First-principles data

compound  space group  case  functional  remark  result
isolated slab with 6 metal-atom layers built from bulk non-polar Pbcn Hf₀.₅Zr₀.₅O₂ in the (100) orientation  -  Miller indices referred to a 4.9 × 5.7 × 5.2 Å cell, alternating Hf and Zr planes, 1 HF adsorbed per 30 Å² cell on each surface  HSE06 on r2SCAN+rVV10 geometries  not checked against measurements; sensitive to the arrangement of H  vacuum-level difference ΔE_vac between the two sides (absolute value) 0.01 eV
CH₃OH* → CH₃* + OH* on (CH₃)₃CN-precovered Mo(110) (2.9 (CH₃)₃CN/nm²)  -  slab cell with a surface area of 1.75 nm²  harmonic transition-state theory on rev-vdW-DF2  this method missed its lab check on clean surfaces' barriers; a structure isn't fully relaxed; a lower path, on which other bonds change too, may exist  log10 of the forward rate constant in s⁻¹ at 200 °C 2.1; log10 of the forward rate constant in s⁻¹ at 300 °C 4.2; log10 of the forward rate constant in s⁻¹ at 400 °C 5.6; log10 kb (s⁻¹ per site, unit coverages) at 300 °C -14.7; log10 of the reactive uptake coefficient at 300 °C, excluding site blocking by the layer -8.6
clean (0001)-oriented α-Al₂O₃ slab  -  reaction Al* + 3 HCl(g) + N2H4(g) → Al vacancy holding 3 H + AlCl3(N2H4)(g) at a top Al atom (originally bonded to 3 O), 1.37 nm² slab cell  RPBE//r2SCAN+rVV10  not checked against measurements  ΔE_rxn per atom removed (overall reaction) -2.59 eV
sinoite (Si₂N₂O)  -  nickel substitutional on silicon, charge 0, spin 2, about C1 symmetry, nucleus: N with 2 Si at 1.69 Å and 1 Ni at 1.85 Å, 1.85 Å from the atom with the most spin  r2SCAN on HSE06 geometries  in a test radical the isotropic part was over 25% off the all-electron value  ¹⁴N isotropic hyperfine coupling constant 11.7 MHz; axial part b of the ¹⁴N hyperfine interaction (A∥ = a_iso + 2b) -2.17 MHz
gaseous W(CO)2  -  name: dicarbonyltungsten  B2GP-PLYP-D3(BJ)//ωB97X-D3(BJ)  this method's mean absolute error is over its lab check's limit  AEA 1.63 eV
hexagonal La2O3  P-3m1  Cu on La's site  r2SCAN  the spin is unsure  number of unpaired electrons in the +4 charge state 2; number of unpaired electrons in the +3 charge state 1; number of unpaired electrons in the +2 charge state 0.0; number of unpaired electrons in the 0 charge state 0.0; number of unpaired electrons in the -1 charge state 1; number of unpaired electrons in the -2 charge state 0.0
rutile GeO₂ (P42/mnm) doped with Zr on 6.25% of the Ge sites (2.2×10²¹ cm⁻³)  -  neutral dopants on a regular lattice, r2SCAN cell of the dopant-free crystal, SOC off  HSE06 on r2SCAN geometries  not checked against measurements  centroid of the second-lowest Zr d resonance in the conduction band, measured from the valence band maximum 6.48 eV; lowest energy of the second-lowest Zr d-like level lying in the conduction band, measured from the valence-band maximum 6.39 eV; upper edge of the second-lowest zirconium d level in the conduction band above the valence-band maximum 6.58 eV; occupancy of the second-lowest-energy Zr d-like state in the CB 0.0 %; share on Zr of the second-lowest Zr d level in the conduction band 55 %
amorphous Ga-Zn oxide (Ga:Zn = 2:1)  -  Ga atom (with a share of the trapped electrons; neighbours O at 1.86, 1.88 and 2.03 Å; nearest metal Ga at 2.39 Å; 1.89 Å from the defect) at an O vacancy (charge 0; the missing O was bonded to 3 Ga; nearest metals Ga at 1.4 Å, Ga at 1.9 Å, Ga at 2.7 Å, Zn at 3.2 Å and Ga at 3.5 Å)  r2SCAN  such values missed their lab check; a learned potential made the glass; the sign means little, as η is near 1  ⁷¹Ga quadrupole coupling C_Q (eQV_zz/h) -31.1 MHz; asymmetry parameter η of the electric field gradient tensor 0.98
RuAl intermetallic  Pm3̄m  hafnium diffusing by the vacancy mechanism, from substitutional Hf on the Ru sublattice plus an Ru vacancy, the most stable pair having Hf on an Al site  RPBE on r2SCAN geometries  not checked against measurements; an upper bound; activation energies built on it missed their lab check  activation energy for migration in three dimensions 2.45 eV; highest saddle-point energy for solute jumps, relative to the most stable solute–vacancy pair 1.68 eV
amorphous phase of In-Ga-Zn-O with 3:2:1 cation stoichiometry  -  In atom (bonded to 6 O; 2.47 Å from the defect) at an O vacancy with one H 6.8 Å away (charge +1; as H on metal; the missing O was bonded to 2 In, 1 Ga and 1 Zn; the metals nearest to the vacant site are Zn at 1.9 Å, In at 1.9 Å, Ga at 2.3 Å, In at 2.5 Å and In at 3.4 Å)  r2SCAN  not checked against measurements; a learned potential made the glass; includes a lasting rearrangement of the glass; without the cell's charged background, about 0.2 eV higher per unit of positive charge; with the core hole its sign may differ  initial-state In 1s core-level binding energy shift relative to the In average in the defect-free film 0.58 eV; initial-state In 1s core-level shift (CLS) from the same atom's binding energy in the pristine structure 0.60 eV
interstitial H in amorphous In-Si oxide (In:Si = 14:1)  -  152-atom sample no. 3  HSE06  a learned potential made the glass; not checked against measurements; the RPA puts such levels lower in energy  level depth EC − ε(+1/-1) with each charge at its own most stable site (charge -1 limited to the hydride form) -1.11 eV
bare (0001) surface of θ-TaN ending in an Ta layer  -  ordered monolayer of the thiol C4H10S (R-SH → RS* + ½ H2, R = butyl), packing density 4.48 molecules/nm², 1 per supercell  optB88-vdW on rev-vdW-DF2 geometries  this kind of calculation missed its lab check; such changes were mostly too negative; noisy by about 0.05 eV  overlayer-induced change in work function ΔW -1.94 eV
vanadium phosphide VP₂  C2/m  structure optimized with r2SCAN, axes chosen so that a > c > b  r2SCAN + Boltzmann transport with a constant mean free path  not checked against measurements  transverse Lorentz-force magnetoresistance Δρ/ρ (mean over three axes, B × MFP = 100 T nm) 4.4 %; transverse Lorentz-force magnetoresistance Δρ/ρ (mean over three axes, B × MFP = 1000 T nm) 100 %; longitudinal orbital magnetoresistance Δρ/ρ at Bℓ = 100 T nm, averaged over three axes 1.5 %; longitudinal orbital magnetoresistance Δρ/ρ at Bℓ = 1000 T nm, averaged over three axes 22 %
monoclinic ZrO₂  P2₁/c  silicon–niobium complex (Si(Zr)–Nb(Zr)), charge 0, spin 1/2, about C1 symmetry, nucleus: Zr with 7 O at 2.03 to 2.31 Å, 3.94 Å from the atom with the most spin  PBEsol on HSE06 geometries  not checked against measurements  e²qQ/h (⁹¹Zr) 31.0 MHz
amorphous HfO2 with 6.7 F per nm²  -  C atom (bonded to 3 H and Al; C-Al 1.93 Å) of intact adsorbed AlMe2Cl, coverage 0.84 per nm²  r2SCAN ΔSCF on r2SCAN+rVV10 geometries  its lab check passed, but had no case like this; one small patch, and a learned potential made the glass; the surface is metastable, as it has a lower form  C 1s binding energy (referenced to the vacuum level of the adsorbate-free surface, calibrated to one measured line) 288.26 eV
zincite (ZnO)  -  lithium–lithium complex (Li(Zn)–Li(Zn)), charge -1, spin 1/2, about C1 symmetry, nucleus: O with 2 Zn at 1.98 to 1.99 Å and 1 Li at 2.04 Å, with the most spin  HSE06  -  p contribution to the site's PAW-sphere spin magnetisation 0.685 electrons
surface reaction CH₂CCH(CH₂)O_ads → CH₂CH(O)CCH_ads + H_ads on single-crystal Ir(100)  -  -  harmonic transition-state theory on rev-vdW-DF2  this method missed its lab check on barriers  log10 of the forward rate constant in s⁻¹ at 200 °C 10.8; log10 of the forward rate constant in s⁻¹ at 300 °C 11.2; log10 of the forward rate constant in s⁻¹ at 400 °C 11.5; log10 kb (s⁻¹ per site, unit coverages) at 300 °C 7.3
CuAl₂ intermetallic  I4/mcm  Zr randomly substituted for Al, c = 11.9/100 per lattice site, or 18% relative to Al sites only  PBEsol  many defects may have changed form on relaxing  typical nearest-neighbor distance d(Zr–Zr) 3.19 Å; typical distance d(Zr–Cu) to the closest Cu atom 2.72 Å; typical distance d(Zr–Al) to the closest Al atom 2.83 Å; typical nearest-neighbor distance d(Cu–Cu) 2.44 Å; typical distance d(Cu–Al) to the closest Al atom 2.47 Å; typical nearest-neighbor distance d(Al–Al) 2.73 Å
(2×1)-reconstructed Ge(100) surface with each dimer atom capped by a single H  -  etch step Br2(g) → Br (on a further H) + Br (on the site's own Ge and its neighbour Ge), with the surface's Ge-Ge (the named bond) and Ge-H parted, which frees HBr (the first reaction of Br2 near the Ge-Ge dimer bond of (*Ge)2(*GeH)GeBr), A_cell = 1.28 nm²  rev-vdW-DF2//r2SCAN+rVV10  r2SCAN+rVV10 missed its lab check on barriers; another bond may react more easily  activation energy from the adsorbed state 0.24 eV; TS energy relative to isolated reactants -0.23 eV; activation energy of the reverse reaction 1.08 eV
wurtzite GaN  -  vacancy–calcium complex (Va(Ga)–Ca(Ga)), net spin moment: 1 μB for charge +1, 0 μB for charge 0  r2SCAN  the same atoms are lower as another defect; such values missed their lab check  emission linewidth at 0 K for electron capture by the +1 charge state 0.38 eV
rhombohedral AlLaO₃  R3̄c  hydrogen–nitrogen complex (Hᵢ–N(O)), lowest-energy configuration for each charge state  HSE06  rough, as the host's stress is far from linear; not checked against measurements  defect relaxation volume for q = 0 5.2 Å^3; biaxial strain coefficient of the formation energy, (001) plane, tensile strain positive, charge state q = 0 -96 meV/%; rate of change of the formation energy with uniaxial-stress tensile strain along [100], q = 0, lowest value over orientations -69 meV/%; strain sensitivity of the defect formation energy under [100] uniaxial tensile stress, signed maximum over orientations (q = 0) 39 meV/%
non-passivated silicon(111)-(2×2) bearing adatoms and rest atoms  -  etch step Br2(g) → 2 Br (each on 1 Si), with the surface's Si-Si and Si-Si and Si-Si parted, and Si-Si formed (Br2 breaking its Br-Br bond), 1.54 nm² slab cell  HSE06-D3(BJ)//r2SCAN+rVV10  not checked against measurements  reaction energy relative to the separated reactants -3.51 eV
rock-salt PbSe  -  manganese substitutional on lead  r2SCAN+rVV10 with HSE06 band edges  this method missed its lab check  only stable charge state 0.00 e
lutetium aluminum silicide LuAlSi  Cmcm  (010) surface orientation, [100] transport direction, no grain boundaries, purely diffuse surface scattering  r2SCAN + a Boltzmann size-effect model  not checked against measurements; its bulk resistivity comes from a calculation that missed its lab check  ρ_film (5 nm, 295 K) 17.7 micro-ohm cm; ρ_film (10 nm, 295 K) 14.2 micro-ohm cm; ρ_film (20 nm, 295 K) 12.2 micro-ohm cm
clean NiSi(010) slab (Miller indices referred to the Pnma cell with b shortest)  -  surface Ni atom (bonded to 4 Si, and to Cl of the adsorbate; 0.2 Å above the adsorbate-free surface's top heavy atom) beside intact adsorbed GaCl3, surface coverage 0.89 nm⁻²  r2SCAN ΔSCF on r2SCAN+rVV10 geometries  its lab check passed, but had no case like this; the thin slab distorts; the surface is metastable, as it has a lower form; partly dissociated, with a bond stretched by over 18%; at best metastable, as a reacted form is lower  Ni 2p3/2 binding energy shift relative to the substrate peak -0.82 eV; initial-state contribution to the Ni 2p3/2 core-level shift relative to the substrate peak -0.80 eV; final-state (screening) contribution to the Ni 2p3/2 binding energy shift from the substrate line -0.02 eV
Re_5 cluster on the clean TiC(100) surface  -  unreacted on the surface  PBEsol  the same calculation in r2SCAN+rVV10 missed its lab check  total energy difference, heaped or upright configuration minus flat-lying configuration 0.04 eV
InAl3As4  P-43m  interstitial P, an ordered alloy, with the pure elements as reservoirs  rev-vdW-DF2 with HSE06 band edges  a lower state may be missing; not checked against measurements  defect formation energy at mid-gap 2.76 eV; equilibrium charge state for a mid-gap Fermi level 1 e
molybdenite (MoS₂)  P6₃/mmc  oxygen–nitrogen complex (O(S)–N(S)), 2H polytype, at the measured lattice, charge -1, C3v symmetry, local vibrational mode: the 2nd highest of 3, 2-fold degenerate  PBEsol  -  ν_harm 538 1/cm
fluorinated MgO(111), with 13.1 bridging F per nm²  -  recoil ejection of Mg from the surface, kick along the outward normal to Mg, 3 Mg-O and 3 Mg-F bonds to the surface, 0.96 Å below the highest atom, 0.91 nm² cell at 0 K, one trajectory at 16.58 eV recoil  r2SCAN molecular dynamics  -  atomic-sphere magnetic moment of the Mg at t = 4.75 fs 0.00 μB; atomic-sphere magnetic moment of the Mg at t = 9.74 fs 0.00 μB; atomic-sphere magnetic moment of the Mg at t = 14.03 fs 0.00 μB; atomic-sphere magnetic moment of the Mg at t = 19.34 fs 0.00 μB; atomic-sphere magnetic moment of the Mg at t = 24.07 fs 0.00 μB; atomic-sphere magnetic moment of the Mg at t = 30.46 fs 0.00 μB
product complex of the gas-phase abstraction Rh(Me-amd)(CO)2 + O → Rh(CH3NC(CH3)NCH2)(CO)2 + OH  -  triplet; Me-amd: N,N'-dimethylacetamidinate  PBE0-D3(BJ)//ωB97X-D3(BJ)  not checked against measurements  298 K enthalpy referenced to the isolated reactants -172.3 kJ/mol
TaI5 adsorbed on Al-terminated Al3Ta(110) precovered with 7.2 CH3 per nm²  -  1.4 nm² cell  rev-vdW-DF2  the layer has a lower arrangement that the search missed  d_max(Ta-I) within the adsorbate 2.72 Å
NH₂ adsorbed on CH₂CHCH₂-precovered Ru(0001) with 2.9 CH₂CHCH₂ per nm²  -  slab cell with a surface area of 1.02 nm²  rev-vdW-DF2  -  net atoms-in-molecules (AIM) charge of the adsorbate -0.38 e; adsorbate-induced work function change -0.19 eV; highest harmonic vibrational frequency of the adsorbate 3403 1/cm